Computed values

Formula	Case	Functional	Remark	Result
SiMe3(NHSiMe3) adsorbed on β-Si3N4(0001) with 6.0 NH2 and 6.0 NH per nm²	coverage 0.67 per nm², intact	HSE06-D3//r²SCAN+rVV10	not checked against measurements	adsorption energy (negative if bound) -0.75 eV
MeSO3H adsorbed on bare Mo(110)	molecularly adsorbed at 0.89 per nm²	vdW-DF2	the same calculation in r2SCAN+rVV10 missed its lab check; at best metastable, as a reacted form is lower in r2SCAN+rVV10	adsorption energy (negative if bound) -0.64 eV
Rh(acac)3 adsorbed on Rh(111) precovered with 3.8 CO per nm²	1.57 nm² cell, acac: acetylacetonate	optB88-vdW//rev-vdW-DF2	the same calculation in rev-vdW-DF2 missed its lab check on clean surfaces	adsorption energy (negative if bound) -3.15 eV; change in adsorption energy from the clean surface (positive if weaker) -0.63 eV
acetylacetone (enol) adsorbed on hydroxylated α-Al2O3(0001), with 15.3 bridging OH per nm²	coverage 0.73 per nm², intact	RPA+rSE@PBEsol//r²SCAN+rVV10	not checked against measurements	adsorption energy (negative if bound) -0.77 eV
butane adsorbed on α-cristobalite SiO2(101) with 4.9 single silanols per nm²	molecularly adsorbed at 0.61 per nm²	RPBE-D3//r²SCAN+rVV10	the same calculation in r2SCAN+rVV10 missed its lab check	adsorption energy (negative if bound) -0.34 eV
SiH2(NEt2)2 adsorbed on bare monoclinic HfO2(-111)	coverage 0.57 per nm², intact	HSE06-D3//r²SCAN+rVV10	not checked against measurements	adsorption energy (negative if bound) -2.38 eV
adsorbed RuO4 on Ru(0001) with preadsorbed H at 11.8 atoms/nm²	cell cross-section 1.02 nm^2	RPBE//rev-vdW-DF2	the same calculation in rev-vdW-DF2 missed its lab check on clean surfaces; it may split as it lands	adsorption energy (negative if bound) -1.66 eV
MoOBr2 on Si-terminated tetragonal MoSi2(112)	-	rev-vdW-DF2	this method missed its lab check; some starts fell apart, so it may be short-lived	adsorption energy (negative if bound) -4.28 eV; formation energy (against Mo(s), HBr(g), H2O(g) and H2(g)) -3.35 eV
Pt(CH2CHCH2)2 adsorbed at the (011) face of PtSi with Si termination (axis convention b < a < c)	-	rev-vdW-DF2	this method missed its lab check	adsorption energy (negative if bound) -3.88 eV; formation energy (against Pt(s), CH4(g) and H2(g)) 3.71 eV
HfCp(NMe2)3 adsorbed on a free monolayer of h-BN	coverage 0.74 per nm², intact	RPBE-D3//r²SCAN+rVV10	not checked against measurements	adsorption energy (negative if bound) -0.64 eV
iPrOH adsorbed on Co(0001), with a full layer of H in fcc hollows	molecularly adsorbed at 1.19 per nm²	rev-vdW-DF2	not checked against measurements	adsorption energy (negative if bound) -0.33 eV
SiH3Cl on clean TiN(100)	molecularly adsorbed at 0.86 per nm²	RPBE	the same calculation in r2SCAN+rVV10 missed its lab check; the program warned about an electronic state; at best metastable, as a reacted form is lower in r2SCAN+rVV10	adsorption energy (negative if bound) -0.03 eV
EtCOOH adsorbed on diamond(100)-(2×1), with one H on each dimer atom	molecularly adsorbed at 0.99 per nm²	rev-vdW-DF2//r²SCAN+rVV10	not checked against measurements	adsorption energy (negative if bound) -0.31 eV
SiF3I on the mixed nickel/silicon-terminated NiSi (111) surface	-	optB88-vdW//rev-vdW-DF2	the same calculation in rev-vdW-DF2 missed its lab check	adsorption energy (negative if bound) -0.48 eV; formation energy (against HF(g), SiH4(g), HI(g) and H2(g)) -5.07 eV
(3-dimethylaminopropyl)dimethylindium adsorbed on fluorinated bixbyite In2O3(111), with 10.1 F per nm²	molecularly adsorbed at 0.56 per nm²	r²SCAN+rVV10	not checked against measurements; partly dissociated, with a bond stretched by over 18%; one of several forms of this termination; a bond of the surface opens	adsorption energy (negative if bound) -2.43 eV
Ti(OiPr)4 adsorbed on bare Ge(100), with buckled dimers (p(2×2))	molecularly adsorbed at 0.39 per nm²	HSE06-D3//r²SCAN+rVV10	the same calculation in r2SCAN+rVV10 missed its lab check	adsorption energy (negative if bound) -2.02 eV